Simulation summary

At the r2SCAN, for the best-conducting or the mean polarisation level, HfAl$_{4}$C$_{4}$ [P-3m1, no. 164] (remark: above a zero of ε1 at 0.71 eV that is too damped to count) shows an energy ħω_pl of the lowest plasma resonance (highest-conductivity or mean polarisation) of 20.07 eV.
At the r2SCAN+rVV10 level, RbC3O3 [C2/m] shows an ω$_{max}$(Γ) without LO-TO splitting of 1677 cm^-1, a Raman efficiency of the most intense line between 120 and 400 cm⁻¹ of 1302.2 10⁻⁹ per cm and steradian, an area of the most intense Raman band in the 120–400 cm⁻¹ range as a percentage of the full-spectrum area of 14 % and a differential Raman cross-section per unit volume summed over all non-LO lines between 120 and 400 cm⁻¹ of 2509.2 10⁻⁹ per cm and steradian.
At the r2SCAN+rVV10 level, Hf$_{6}$C$_{5}$ [C2/m, no. 12] shows a volume per atom of 13.6 A^3/atom.
At the r²SCAN level, Mg2Pd6P [Immm] shows a volume per atom of 16.0 A^3/atom.
According to r²SCAN, the (001) surface of Na2Ti2O5 [C2/m] has an IP of 6.03 eV.
At the anisotropic Eliashberg theory in r2SCAN level, Pb2Pr4Cl3 [P-3m1] shows a T$_{c}$ (anisotropic Eliashberg, r2SCAN) of 0.9 K.
According to r2SCAN+U, with PBEsol+U's ε∞, VSb$_{2}$O$_{5}$ [Pnma, no. 62] has an ε(0) of 11.1.
At the r²SCAN level, Aurivillius-phase SrBi$_{2}$Ta$_{2}$O$_{9}$(111) [Cmc2$_{1}$, no. 36] shows a specific surface energy of 0.99 J m⁻².
According to r²SCAN, ZrTa$_{2}$N [P4/nmm, no. 129] has a charge-current spin polarization P$_{j}$ (majority spin positive) of 0.00 %, a lowest Drude plasma frequency in any crystal direction of 3.84 eV, a largest principal value of the plasma frequency tensor of 4.83 eV, a bulk resistivity times mean free path, ρ$_{0λ}$ of 11.6 10⁻¹⁶ Ω m², a ρ × λ (best axis) of 10.6 10⁻¹⁶ Ω m² and a resistivity × electron MFP, worst axis of 14.4 10⁻¹⁶ Ω m².
At the r²SCAN level, CdZn$_{4}$Se$_{4}$S [I-4, no. 82] (temperature: 300) shows a LTC in the direction of easiest heat flow at 300 K from the phonon Boltzmann equation at the r2SCAN level of 7.88 W/(m K), a r2SCAN-BTE orientationally averaged lattice thermal conductivity at 300 K in the isotopically pure limit of 7.88 W/(m K), a four-phonon (4ph) share of scattering among the phonons responsible for heat transport at 300 K from the Peierls–Boltzmann equation in r2SCAN of 11.9 %, a thermal-conductivity-weighted median phonon mean free path at 300 K from r2SCAN BTE calculations of 198.6 nm, a lattice thermal conductivity along the a axis at 300 K from the Boltzmann transport equation with r2SCAN of 7.88 W/(m K) and a κ$_{lat}$,b (300 K, BTE, r2SCAN) of 7.88 W/(m K).
According to r²SCAN, HfTiAl [P6$_{3}$/mmc, no. 194] has a calculated energy band gap of 0.00 eV.
According to r2SCAN+rVV10, harmonic, Zr$_{3}$Te$_{2}$ [I4/mmm, no. 139] has a lowest Γ-point optical phonon frequency (r2SCAN, negative if imaginary) of 63 cm^-1, a r2SCAN maximum zone-center phonon frequency without the nonanalytic correction of 220 cm^-1, a minimum r2SCAN phonon frequency at cell-doubling zone-boundary points (negative if imaginary) of 24 cm^-1, a max. imag. phonon freq. (r2SCAN, listed as negative, 0 if none) of 0 cm^-1, a highest r2SCAN phonon frequency of 228 cm^-1 and a first moment of the normalized r2SCAN phonon density of states of 143 cm^-1.
At the r²SCAN level, C40 HfSn$_{2}$ shows an enthalpy of formation of -0.27 eV/atom.
At the r2SCAN+rVV10 level, SrZnSnSe$_{4}$(121) [Fdd2, no. 43] shows a specific surface energy of 0.55 J m⁻².
According to r²SCAN, PrYCo$_{4}$ [F-43m, no. 216] has an enthalpy of formation of 0.03 eV/atom.
At the r²SCAN level, CdAsP [Pna21] shows a calculated density of 4.78 g/cm3, a formation energy ΔE$_{cp}$ relative to the most competing phases of 26 meV per atom and a cohesive energy of 2.59 eV/atom.